Simulation summary

crystal & space group & functional & remark & result \\
\hline
Pt (111) on Ti-ended tetragonal perovskite-structured PbTiO3 (100) & - & r2SCAN+rVV10 & this method failed a lab check: a work of adhesion's change between two substrates & work of separation W_sep 1.26 J m⁻²; adhesion work (no more than twice the surface energy of the metal) 1.26 J m⁻²; wetting angle θ 114 degrees \\
orthorhombic Ca2SiO4 (100) on top of tetragonal BaTiO3 (110) & - & r2SCAN+rVV10 & - & work of separation W_sep 1.31 J m⁻²; shortest film–substrate distance 1.96 Å; interface dipole potential step ΔV -1.17 eV \\
R-3m LiPb(10-11) on P4/mmm FePt(001) & - & r2SCAN+rVV10 & - & work of separation W_sep 2.40 J m⁻²; shortest film–substrate distance 2.47 Å; work function of LiPb minus that of FePt -2.40 eV \\
trigonal PtSe2 (0001) on top of tetragonal Nb4O5 (201) & - & r2SCAN+rVV10 & - & work of separation W_sep 1.16 J m⁻²; shortest film–substrate distance 2.55 Å; work function of PtSe2 minus that of Nb4O5 1.41 eV \\
Fm-3m Ca(110) on F-43m SiGe(110) & - & r2SCAN+rVV10 with HSE06 band edges & this method failed a lab check: a barrier's change between two metals on one substrate & Schottky barrier Φn 0.522 eV; Schottky barrier Φp 0.486 eV \\
tetra-auricupride (AuCu) & - & r²SCAN & - & r²SCAN work of adhesion Wad with MgO(001) 1.16 J m⁻² \\
bcc Li (110) on top of β-Mo2N (101), coincidence cell 3 & - & r2SCAN+rVV10 & - & work of separation W_sep 2.66 J m⁻²; shortest film–substrate distance 1.89 Å; work function of Li minus that of Mo2N -0.679 eV \\
HfO6Si2 & #15 & r²SCAN & - & formation energy from the elements -3.26 eV per atom \\
film of cubic InAs (111)A on trigonal Ge2Sb2Te5 (0001) & - & r2SCAN+rVV10 with HSE06 band edges & - & VBO (InAs relative to Ge2Sb2Te5) 0.304 eV; CBO (InAs relative to Ge2Sb2Te5) 0.261 eV \\
monolayer MoSSe (Se side down) on Os(0001) & - & r2SCAN+rVV10 & - & work per unit area to rigidly separate the interface 1.19 J m⁻²; interface distance d 2.50 Å; WF of the contact 5.52 eV; vacuum level with the sheet relative to that without it -0.244 eV \\
a-Mg0.9Hf0.1O1.1 deposited on GaN & - & r²SCAN & a learned potential made the glass & density of the insulating layer 3.92 g/cm^3; ion-clamped dielectric constant of the insulator 3.06 \\
C49 ZrSi2 (001) on top of hexagonal BaAgP (0001), coincidence cell 2 & - & r2SCAN+rVV10 & - & shortest film–substrate distance 3.16 Å; interface dipole potential step ΔV 2.66 eV \\